Computed values

| Crystal | Space group | Method | Remark | Enthalpy of formation [eV per atom] |
|---|---|---|---|---|
| kesterite Cu₂CdGeS₄ | - | HSE06 | - | -0.53 |
| orthorhombic Pb₆S₂Te₃Se | Amm2, orthorhombic | HSE06 | - | -0.48 |
| monoclinic AgMnAlTe₃ | Cm, monoclinic | TM | not the ground state; doubtful: it includes the strain energy of another functional's geometry | -0.14 |
| hexagonal Hf₃AuAl₃Si₂ | P6̄2m, hexagonal | rVV10 | - | -0.44 |
| orthorhombic ordered Al₀.₅In₀.₅Sc | Pmmm, orthorhombic | MACE-MPA-0 (machine-learned potential) | - | -0.42 |
| monoclinic Cs₂KInBrCl₃ | Pm, monoclinic | r²SCAN | - | -1.86 |
| tetragonal HfPtCu₂ | P4/mmm, tetragonal | BLYP | - | -0.37 |
| AlSeF | C2/m | SevenNet-l3i5+D3(BJ) (machine-learned potential) | - | -1.90 |